DFT results

Formula & Symmetry & Method & ⟨d$_{NN}$⟩ (Pt site, 8-fold coordination) [Å] \\
\hline
monoclinic Co$_4$PtSi$_{10}$ & C2/m, No. 12 & GGA-PBE & 2.497 \\